Compound, Case, Theory, Remark, Result
β-Si3N4(0001) with 6.0 OH and 6.0 NH per nm², "reaction O-H* + WF6 → O-WF5* + HF (first ligand exchange), 1.50 nm² cell", r²SCAN+rVV10, one edge is a state of the slab's back, slab LUMO energy relative to vacuum after the reaction step (any gaseous product removed) -5.26 eV
isolated Bi adatom on the clean p(2×2) buckled-dimer Ge(100) surface, unreacted with the surface, HSE06+D3(BJ)//r²SCAN+rVV10, the same calculation in r2SCAN+rVV10 missed its lab check; may include a change of the surface itself, energy released on adsorbing a free atom from vacuum (positive if exothermic) 2.49 eV